| compound | space group | system | functional | WF [eV] |
|---|---|---|---|---|
| ZnAu2Y3 | - | (110) surface slab, ≈13 Å thick, Au → Ag substitution at the outermost Au sites | optPBE-vdW | 3.59 |
| PdCd | P4/mmm | (110) surface, 6.4 Å film | mBEEF | 4.37 |